crystal; functional; E − E_initial [eV]
Si: the Si(001) surface with 1 Ga and 3 H added, structure ef8fbf; PBEsol; -0.26